Calculated properties

ScCuIn (11-20) in P63/mmc, No. 194, 4.5 Å film / r²SCAN / surface energy: 1.32 J/m^2
CdGaSbSe (11-20) in R3m, No. 160, 19.4 Å film / r²SCAN / surface energy: 0.43 J/m^2
Hf5PtZn4 (1 0 1) in P4/mmm, No. 123, 9.7 Å film / HSE06 (remark: doubtful: it includes the strain energy of another functional's geometry) / surface energy: 1.91 J/m^2
MgEr2 (0 0 1) in I4/mmm, No. 139, 6.6 Å film / MACE-MPA-0 (machine-learned potential) / surface energy: 1.21 J/m^2
YSc2N3 (1 0 0) in P21/m, No. 11, 5.6 Å film / LDA (remark: doubtful: it includes the strain energy of another functional's geometry) / surface energy: 2.97 J/m^2
Mg4Cu5Zn in P4/mmm, (110) surface, 4.4 Å film / PBEsol / surface energy: 1.02 J/m^2
TaPt2Se3Te3 (0 1 0) in Cm, No. 8, 3.8 Å film / HSE06 (remark: doubtful: it includes the strain energy of another functional's geometry) / surface energy: 0.28 J/m^2
Rb2MgCdF6 (1 1 0) in Fm-3m, No. 225, 9.0 Å film / HSE06 / surface energy: 0.79 J/m^2